DFT results

Mg2Ir5GaB2 (#127), r2SCAN structure | DFT (r2SCAN) | ⟨vF⟩: 7.29 ×10⁵ m/s
C at the Ru(0001)/Ta-terminated WC-type TaN(0001) coincidence interface, most stable site, one solute atom per 1.01 nm², matched at 16:13 surface cells, rotated by 13.9°, TaN strained by 2.2% and 2.2% | DFT (r2SCAN) (remark: an idealized interface, with no sites tried inside the TaN) | d_min(C-Ru) at the C solute: 2.02 Å | d_min(C-Ta) at the C solute: 2.23 Å | Q_Bader(C solute): -1.34 e | Voronoi volume VV of solute C: 10.2 Å^3
all-amorphous HfO2-on-InGaZnO4 stack, model's only O atom bonded to two Hf, one Ga and one In in the amorphous HfO2 in a stack | PBEsol on HSE06 geometries (remark: atoms' shifts narrowly missed their lab check; one small model of the interface; the band offset between the layers probably has the wrong sign) | initial-state contribution to the O 1s binding-energy shift, measured from the mean line inside amorphous InGaZnO4: -0.34 eV
ZrO2 in the polar orthorhombic Pca2_1 phase, (001) film at -1% biaxial strain | r²SCAN+rVV10 | volumetric mass density: 6.119 g/cm³ | effective polar phonon frequency: 317 cm-1
the gas-phase reaction SiF3(iPr-amd) → SiF3 + iPr-amd, iPr-amd: N,N'-diisopropylacetamidinato | PBE0-D3(BJ) (remark: not checked against measurements) | bond dissociation enthalpy (BDE) at 298 K: 449.3 kJ mol⁻¹ | molar reaction entropy Δ_rS_m at 298 K and 1 bar: 203 J/(mol K)
Re2Al (#139), native Al interstitial | r²SCAN + transition-state theory with r²SCAN vibrations (remark: this method missed its lab check on diffusion in compounds; a lower path may exist) | base-10 logarithm of the c-axis defect diffusivity in cm²/s at 300 °C: -12.9
gaseous COCl2, name: carbonyl chloride | ωB97M-V//ωB97X-D3(BJ) | O 2p contribution to the orbital from which the electron is removed in vertical ionisation: 57 % | Cl 3p contribution to the orbital from which the electron is removed in vertical ionisation: 42 % | RMS radius of the orbital vacated by vertical ionization: 1.7 Å
Ga-substituted hexagonal MoSi2(10-11) (one Mo site, 1.7 Å below the Si-terminated surface), Ga relaxes off the site | r²SCAN+rVV10 on rescaled rev-vdW-DF2 geometries (remark: the same calculation in rev-vdW-DF2 missed its lab check on pure metals) | substitution energy E_sub with GaH3 gas minus 3/2 H2 as the Ga reservoir and solid Mo as the Mo reservoir: 0.27 eV | impurity segregation energy, E(this site) − E(same site type 4.6 Å deep): -2.36 eV
amorphous In-Ga-Zn-O (In:Ga:Zn = 3:1:2), Ga atom (bonded to 4 O; 3.50 Å from the defect) at an O vacancy holding one H (charge -1; as H on metal; the missing O was bonded to 4 In; nearest metals In at 1.9 Å, In at 2.0 Å, In at 2.3 Å, In at 2.3 Å and Ga at 3.5 Å) | DFT (r2SCAN) (remark: not checked against measurements; a learned potential made the glass; metals trap two of the electrons, and in HSE06 such forms are almost never as stable as charge +1; without the cell's charged background, about 0.2 eV higher per unit of positive charge; with the core hole its sign may differ) | Ga 1s binding energy shift without final-state effects, relative to the Ga average in the defect-free film: -0.20 eV | Ga 1s BE shift (initial state only, same atom, defective minus pristine): -0.12 eV
the gas-phase addition MoO2F2 + HCHO → Mo(HCOO)(OH)F2 | ωB97M-V//ωB97X-D3(BJ) (remark: not checked against measurements) | molar reaction enthalpy ΔrH at T = 298 K: -45.9 kJ mol⁻¹ | Gibbs free energy change for the reaction at 100 °C and 1 bar: 4.6 kJ mol⁻¹ | Gibbs free energy change for the reaction at 200 °C and 1 bar: 18.3 kJ mol⁻¹ | Gibbs free energy change for the reaction at 300 °C and 1 bar: 31.7 kJ mol⁻¹ | Gibbs free energy change for the reaction at 400 °C and 1 bar: 45.0 kJ mol⁻¹
the gas-phase dissociative electron attachment e⁻ + CoMe(CO) → Co(CO) + CH3⁻ | ωB97M-V//ωB97X-D3(BJ) (remark: not checked against measurements; spin-contaminated) | thermochemical threshold Eth(0 K): 2.75 eV
GaN with dual cation substitution by Ca (12.5%) and Ti (12.5%) in the layered-hexagonal (h-BN-type) phase, layers held planar, stress-free, one quasi-random Ga36Ca6Ti6N48 cell | DFT (r2SCAN) (remark: not checked against measurements) | unit-cell parameter a: 3.417 Å | lattice constant c: 4.654 Å
Ga on N's site in free-standing monolayer h-BN | hybrid DFT (HSE06) (remark: depends on the cell's size; a lower bound, as the guest's own compounds aren't counted; not checked against measurements) | formation enthalpy of the neutral defect in the B-rich limit, with the Ga chemical potential set by solid Ga: 6.09 eV | formation enthalpy of the neutral defect in the N-rich limit, with the Ga chemical potential set by solid Ga: 8.76 eV
amorphous form of InGaZnO4, O atom (bonded to 3 In and 1 Ga; 3.26 Å from the defect) at interstitial H (charge +1; as a hydroxyl; nearest metals Zn at 2.5 Å, Zn at 2.5 Å, In at 2.6 Å, In at 2.8 Å and In at 3.1 Å) | LAK on r²SCAN geometries (remark: such values missed their lab check; a learned potential made the glass; includes a lasting rearrangement of the glass) | C_Q(¹⁷O): 2.64 MHz
the gas-phase dissociative electron attachment e⁻ + ZnMeF → ZnMe⁻ + F | B2GP-PLYP-D3(BJ)//ωB97X-D3(BJ) (remark: not checked against measurements) | thermochemical threshold Eth(0 K): 4.73 eV
amorphous Si3N4 with 4.3 NH2 and 4.3 NH per nm², (tert-butylimido)tris(dimethylamido)tantalum adsorbed, 1.16 nm² cell | transition-state theory on r²SCAN+rVV10 (remark: not checked against measurements; crowded by its periodic images; one patch of a glass that a learned potential made; the slab has a lower form) | Arrhenius E_des for intact molecular desorption at 250 °C: 1.05 eV | log10 of the desorption prefactor of the molecularly adsorbed species in s⁻¹ at 250 °C: 19.3 | log10 k_des (k_des in s⁻¹) for desorption of the intact molecule at 150 °C: 6.8 | log10 k_des (k_des in s⁻¹) for desorption of the intact molecule at 250 °C: 9.2 | log10 k_des (k_des in s⁻¹) for desorption of the intact molecule at 350 °C: 10.8 | log10 k_des (k_des in s⁻¹) for desorption of the intact molecule at 450 °C: 11.9
the aqueous cleavage of the Ga-N bond of Ga(OH)2(H2O)-NH2 (a cluster model of GaN) by HBr, 3 further explicit waters, etchant at 1 mol/L, its parts already together, a path on which the metal first binds the new group | ωB97M-V/SMD//B3LYP-D4 (remark: this method missed its lab check; includes the metal's uptake of water; the metal may hold too few waters) | electronic energy of the entrance-channel complex relative to the separated-reactant asymptote: -82.3 kJ mol⁻¹ | electronic energy of the first saddle point (Ga–Br bond formation) measured from the separated reactants: -77.9 kJ mol⁻¹ | electronic energy of the intermediate (bond intact, new non-water ligand on the metal) relative to separated reactants: -90.2 kJ mol⁻¹ | Eel(TS2, Ga–N cleavage) − Eel(separated reactants): -42.9 kJ mol⁻¹ | electronic energy of the exit-channel complex relative to the separated-reactant asymptote: -94.6 kJ mol⁻¹
gaseous NbOF2, name: difluorooxoniobium | r²SCAN-D4//ωB97X-D3(BJ) (remark: not checked against measurements) | vertical ionization energy: 9.09 eV | adiabatic ionization energy: 8.72 eV | vertical electron affinity EA_v: 1.24 eV | EA_adiab: 1.35 eV | anion VDE: 1.42 eV
pair of neutral Be and Bi atoms in vacuum, lowest electronic state found, head-on collision, by centre-of-mass energy | scalar-relativistic PBE0 (remark: not checked against measurements; lacks spin-orbit coupling, which matters here) | apsis of the collision at 1 eV: 1.818 Å | apsis of the collision at 3 eV: 1.672 Å | apsis of the collision at 10 eV: 1.431 Å | apsis of the collision at 30 eV: 1.148 Å | apsis of the collision at 100 eV: 0.856 Å
bare Rh(111) surface, Ta atom (bonded to 5 N, and to 2 Rh of the surface) of intact adsorbed Ta(NMe2)5, coverage 1.01 per nm² | r²SCAN+rVV10 (remark: at best metastable, as a reacted form is lower) | Ta-N bond length (min): 2.07 Å | Ta-N bond length (max): 2.34 Å | shortest Ta–Rh bond length to the surface: 2.69 Å | max. Ta-Rh bond length (adsorbate-substrate): 2.76 Å | vertical distance above the highest heavy atom of the adsorbate-free surface: 2.5 Å
SiClI2* on mixed Ru/Si-terminated RuSi(110) (CsCl structure) | optB88-vdW//rev-vdW-DF2 (remark: the same calculation in rev-vdW-DF2 missed its lab check) | formation energy w.r.t. HCl(g) + SiH4(g) + HI(g) + H2(g): -4.42 eV
WO3 (tungstia) (#14), W-site Ru | DD-RSH-CAM | nearest-neighbor Ru-O distance (charge state -4): 1.93 Å | off-center displacement of Ru (charge state -4): 0.20 Å
the gas-phase reaction CH2NH → HCN + H2 | rev-vdW-DF2//PBE0-D3(BJ) (remark: the same calculation in ωB97M-V missed its lab check on main-group barriers) | ΔH‡_298 (single step): 369.0 kJ mol⁻¹
short-circuited TiN(111)/Al0.67Sc0.33N(0001)/TiN(111) capacitor with a wurtzite film and Ti-terminated electrodes, 8 cation planes thick, ordered alloy with zigzag chains of the rarer cation, at -1% biaxial strain, rock-salt TiN strained to fit the film, abrupt single-domain model | r²SCAN+rVV10 (remark: not checked against measurements) | second in-plane principal strain ε2 of the electrode lattice-matched to the film (tension positive): -6.5 % | principal strain ε_max of the electrode constrained to the film lattice (negative if compressive): -6.1 %